We ran rev-vdW-DF2//r2SCAN+rVV10 on the reaction GeH3SiH3(g) + H* → SiH3* + GeH4(g) (exchange with a surface group; the two bonds swap partners) at a surface Ge atom on H-covered Ge(111) (1.25 nm² cell) (remark: not checked against measurements) and found that its E_ads before reaction (negative = bound) is -0.21 eV, its ΔE_rxn from the separated reactants to the separated products is -0.28 eV, its energy of the adsorbed products relative to the separated reactants, before desorption is -0.44 eV and its E_des (product) is 0.16 eV.
We ran RPBE//r2SCAN+rVV10 on the reaction Ge-O-H* + SiH(NMe2)3 → Ge-O-SiH(NMe2)2* + HNMe2 (next cycle's ligand exchange; following O-H* + GeCl4 → O-GeCl3* + HCl and then O-GeCl3* + H2O → O-GeCl2(OH)* + HCl and then O-GeCl2(OH)* + H2O → O-GeCl(OH)2* + HCl and then O-GeCl(OH)2* + H2O → O-Ge(OH)3* + HCl; the grafted Ge is bonded to one O of the surface) on α-cristobalite SiO2(101) at a hydroxyl coverage of 4.9 nm⁻² (one OH per silanol Si) (simulation cell of area 1.63 nm²) (remark: not checked against measurements) and found that its adsorption energy E_ads of the reactant (negative = exothermic) is 0.26 eV, its ΔE_rxn (separated reactants → separated products) is -0.51 eV, its energy of the separated products relative to the separated reactants for the best site identified is -0.49 eV, its reaction energy ΔEr before product desorption, referenced to the separated reactants is -0.24 eV and its energy cost of releasing the product molecule from the surface into the gas phase is -0.28 eV.
We ran rev-vdW-DF2//r2SCAN+rVV10 on the ligand transfer F* + Hhfac → hfac* + HF, which hands hfac to a top Si atom (originally bonded to 3 N and 1 F) on (0001) surface of β-Si3N4 covered with 6.0 F/nm² and 6.0 NH/nm² (cell area 1.50 nm²) (remark: not checked against measurements) and found that its E_ads before reaction (negative = bound) is -0.46 eV, its ΔE from separated reactants to adsorbed products, prior to desorption is 0.51 eV and its ΔE_rxn (separated reactants → separated products, lowest-energy surface configuration found) is 0.70 eV.